DFT results

crystal  space group  system  method  nearest-neighbour W–Al distance, charge state +2 [Å]  nearest-neighbour W–Al distance, charge state +1 [Å]  nearest-neighbour W–Al distance, charge state 0 [Å]
Al8SbAs7  F-43m  interstitial W, an ordered alloy  r2SCAN meta-GGA  2.61  2.57  2.56